Calculated properties

| crystal | case | theory | remark | result |
|---|---|---|---|---|
| a-HfO2 on monolayer WSe2 | Hf atom (bonded to 5 O at 2.00 to 2.08 Å and 1 H at 2.20 Å; bonded to the added H; 3.4 Å into the amorphous HfO2 from the interface) at an O vacancy with added H (charge +1; 1.9 Å into the amorphous HfO2 from the interface) in a stack | r2SCAN ΔSCF on HSE06+D3(BJ) geometries | atoms' shifts narrowly missed their lab check; one small model of the interface; the frozen core made Hf's shifts 21% too large in test molecules | Hf 4f XPS peak shift toward higher binding energy from the average position inside the amorphous HfO2 before the defect is introduced 0.12 eV |
| amorphous HfO2 on monolayer WS2 | Hf atom (bonded to 5 O at 1.91 to 2.18 Å and 1 Cl at 2.74 Å; bonded to the added Cl; 2.3 Å into the amorphous HfO2 from the interface) at an O dangling bond (backed by two Hf) with Cl in place of the O (charge 0; 1.0 Å into the amorphous HfO2 from the interface) in a stack | HSE06 ΔSCF on HSE06+D3(BJ) geometries | atoms' shifts narrowly missed their lab check; one small model of the interface; the frozen core made Hf's shifts 21% too large in test molecules | defect-induced shift in the Hf 4f binding energy of the same atom -0.02 eV |
| A-type La2O3 | hafnium substituting for lanthanum neighboring a vacancy on the oxygen sublattice, charge +1, on the O site with 6 La at 2.73 Å, atom: Hf with 5 O at 2.04 to 2.20 Å, part of the defect | PBEsol ΔSCF on r2SCAN geometries | such values missed their lab check, which had only other elements; the frozen core may make Hf's shifts 10 to 20% too large; less sure, as charge may have moved towards the hole | Hf 4f core-level shift with respect to Hf_La in the +1 charge state -0.40 eV |
| amorphous HfO2 on amorphous SiO2 | Hf atom (bonded to 7 O at 1.96 to 2.40 Å; bonded to the added O; 0.1 Å into the amorphous SiO2 from the interface) at interstitial O (charge -2; 1.4 Å into the amorphous SiO2 from the interface) in a stack | r2SCAN ΔSCF on HSE06 geometries | atoms' shifts narrowly missed their lab check; one small model of the interface; includes a wider rearrangement of the stack; the frozen core made Hf's shifts 21% too large in test molecules; includes this model's interface dipole | Hf 4f XPS peak shift toward higher binding energy from the average position inside the amorphous HfO2 before the defect is introduced 0.12 eV |
| monoclinic HfO2 | lanthanum substituting for hafnium neighboring zirconium substituting for hafnium, charge -1, atom: Hf with 7 O at 2.04 to 2.25 Å, 3.4 Å from the defect | HSE06 ΔSCF on r2SCAN geometries | such values missed their lab check, which had only other elements; the frozen core may make Hf's shifts 10 to 20% too large | Hf 4f core-electron binding energy shift (ΔCEBE) relative to the pristine lattice -0.36 eV |
| monoclinic HfO2(010) sandwiched between W(110) electrodes with 5.6 additional O atoms/nm² | Hf atom (bonded to 8 O at 2.01 to 2.36 Å; bonded to the added O; 3.1 Å into the monoclinic HfO2(010) from the electrode's outer plane) at interstitial O (1.3 Å outside the electrode's outer plane) in a stack | LAK ΔSCF on r2SCAN geometries | atoms' shifts narrowly missed their lab check; one small model of the interface; a final state screened by an electron from the metal, up to 1 eV under the poorly screened one; the shift's zero is unsure by a few tenths of an eV; the frozen core made Hf's shifts 21% too large in test molecules | Hf 4f CLS vs. the average BE 3–5.5 Å from the metal in defect-free m-HfO2(010) 0.08 eV |
| all-amorphous HfO2-on-In2O3 stack | Hf atom (bonded to 5 O at 1.89 to 2.17 Å; 3.2 Å from the defect's centre; 2.2 Å into the amorphous HfO2 from the interface) at an O vacancy with 2 La in place of 2 Hf beside it (charge +2; 1.5 Å into the amorphous HfO2 from the interface) in a stack | PBEsol ΔSCF on HSE06 geometries | atoms' shifts narrowly missed their lab check; one small model of the interface; includes a wider rearrangement of the stack; the frozen core made Hf's shifts 21% too large in test molecules | Hf 4f XPS peak shift toward higher binding energy from the average position inside the amorphous HfO2 before the defect is introduced -0.02 eV; initial-state contribution to the Hf 4f core-level shift relative to the mean line position inside defect-free amorphous HfO2 -0.03 eV; Hf 4f binding energy shift arising from final-state effects, relative to the average line inside the amorphous HfO2 in the absence of the defect 0.01 eV |
| m-HfO2(001) between two Ti3AlC(001) contacts | Hf atom (bonded to 5 O at 2.07 to 2.72 Å and 1 C at 2.20 Å; bonded to the added C; 2.7 Å into the monoclinic HfO2(001) from the electrode's outer plane) at C on O's site (1.5 Å outside the electrode's outer plane) in a stack | LAK ΔSCF on r2SCAN geometries | atoms' shifts narrowly missed their lab check; one small model of the interface; atoms move off their sites; the stack's own moments are left out; without the defect, a final state screened by an electron from the metal, up to 1 eV under the poorly screened one; a final state screened by an electron from the metal, up to 1 eV under the poorly screened one; the frozen core made Hf's shifts 21% too large in test molecules | defect-induced shift in the Hf 4f binding energy of the same atom -0.77 eV |
| Hf0.5Zr0.5O2/SiO2/Si(001) | Hf atom (bonded to 6 O at 2.02 to 2.23 Å; 5.7 Å from the defect's centre; 4.8 Å into the amorphous Hf0.5Zr0.5O2 from the SiO2/Hf0.5Zr0.5O2 interface nearest the channel's upper face) at interstitial H (charge +1; 1.4 Å into the amorphous Hf0.5Zr0.5O2 from the SiO2/Hf0.5Zr0.5O2 interface nearest the channel's lower face) in a stack | PBEsol ΔSCF on HSE06 geometries | atoms' shifts narrowly missed their lab check; one small model of the interface; without the defect, a final state kept from drawing electrons into an empty level; a final state kept from drawing electrons into an empty level; the frozen core made Hf's shifts 21% too large in test molecules | defect-induced shift in the Hf 4f binding energy of the same atom -0.06 eV; Hf 4f chemical shift due to initial-state effects, relative to the same atom in the defect-free system -0.09 eV; final-state term of ΔE_B(Hf 4f) relative to the same atom in the defect-free model 0.03 eV |
| all-amorphous HfO2-on-In3GaZn2O8 stack | Hf atom (bonded to 6 O at 1.98 to 2.28 Å; 3.0 Å from the defect's centre; 1.7 Å into the amorphous HfO2 from the interface) at N on O's site with added H (charge +6; 1.2 Å into the amorphous In3GaZn2O8 from the interface) in a stack | HSE06 ΔSCF | atoms' shifts narrowly missed their lab check; one small model of the interface; includes a wider rearrangement of the stack; atoms move off their sites; the frozen core made Hf's shifts 21% too large in test molecules | defect-induced shift in the Hf 4f binding energy of the same atom 1.51 eV |
| amorphous HfO2 on monolayer MoS2 | Hf atom (bonded to 7 O at 2.06 to 2.27 Å; 3.0 Å from the defect's centre; 2.9 Å into the amorphous HfO2 from the interface) at interstitial H (charge +1; 5.4 Å into the amorphous HfO2 from the interface) in a stack | HSE06 ΔSCF on HSE06+D3(BJ) geometries | atoms' shifts narrowly missed their lab check; one small model of the interface; the frozen core made Hf's shifts 21% too large in test molecules | defect-induced shift in the Hf 4f binding energy of the same atom 0.46 eV |
| amorphous HfO2 on amorphous InGa3Zn2O8 | Hf atom (bonded to 6 O at 2.04 to 2.24 Å; 3.4 Å from the defect's centre; at the interface) at an O vacancy with added N (charge +3; spin moment 2 μB; 0.1 Å into the amorphous HfO2 from the interface) in a stack | HSE06 ΔSCF | atoms' shifts narrowly missed their lab check; one small model of the interface; the mean of any spin-split line; includes a wider rearrangement of the stack; atoms move off their sites; the frozen core made Hf's shifts 21% too large in test molecules | Hf 4f XPS peak shift toward higher binding energy from the average position inside the amorphous HfO2 before the defect is introduced 0.34 eV |